First-principles data

Fe3PtPdNi (Amm2, no. 38)
functional: DFT (PBE)
lattice constant a: 2.674 Å
lattice constant b: 7.379 Å
lattice constant c: 15.96 Å
density: 11.13 g/cm³
mean distance to the nearest neighbour: 2.578 Å
shortest distance from Fe to its first shell of neighbours: 2.529 Å

Sr2HfTiO6 (Pmm2)
functional: DFT (PBE)
lattice constant a: 4.055 Å
lattice constant b: 8.016 Å
lattice constant c: 4.115 Å
density: 6.178 g/cm³
mean distance to the nearest neighbour: 2.103 Å

Co4NiSi10 (Immm, no. 71), (001) in-plane biaxial strain of +1.6%
functional: r2SCAN meta-GGA
lattice constant a: 3.822 Å
lattice constant b: 5.401 Å
lattice constant c: 18.56 Å
density: 4.987 g/cm³
mean distance to the nearest neighbour: 2.297 Å
shortest distance from Co to its first shell of neighbours: 2.286 Å

2H β-gallium selenide, under 1.5 GPa pressure
functional: PBE+D3(BJ)
lattice constant a: 3.735 Å
lattice constant c: 15.55 Å
density: 5.258 g/cm³
mean distance to the nearest neighbour: 2.444 Å
shortest distance from Ga to its first shell of neighbours: 2.426 Å
longest distance from Ga to its first shell of neighbours: 2.461 Å
experiment: GaSe (hexagonal, P63/mmc) at ambient pressure: density 5.03 g/cm³; GaSe (β (GaS type), P63/mmc) at ambient pressure: a = 3.759 Å (β assignment uncertain)

FePdAs2Se2 (P21, no. 4), under 7.5 GPa pressure
functional: DFT (PBEsol)
lattice constant a: 5.754 Å
lattice constant b: 5.751 Å
lattice constant c: 5.771 Å
density: 8.174 g/cm³
mean distance to the nearest neighbour: 2.318 Å
shortest distance from Fe to its first shell of neighbours: 2.266 Å

Zn3GeO4 (R3m, no. 160), (0001) in-plane biaxial strain of -0.5%
functional: rev-vdW-DF2
lattice constant a: 3.352 Å
lattice constant c: 30.82 Å
density: 5.527 g/cm³
mean distance to the nearest neighbour: 1.991 Å
shortest distance from O to its first shell of neighbours: 1.963 Å
longest distance from O to its first shell of neighbours: 2.035 Å

TaNb2Ru9 (P-3m1, no. 164)
functional: DFT (PBEsol)
lattice constant a: 5.446 Å
lattice constant c: 6.674 Å
density: 12.37 g/cm³
mean distance to the nearest neighbour: 2.722 Å
shortest distance from Nb to its first shell of neighbours: 2.722 Å
longest distance from Nb to its first shell of neighbours: 2.725 Å

GdLaRu4Si4 (Cmmm), +0.5% biaxial strain in the (010) plane
functional: DFT (PBEsol)
lattice constant a: 5.935 Å
lattice constant b: 9.640 Å
lattice constant c: 5.933 Å
density: 7.953 g/cm³
mean distance to the nearest neighbour: 2.536 Å
shortest distance from Ru to its first shell of neighbours: 2.369 Å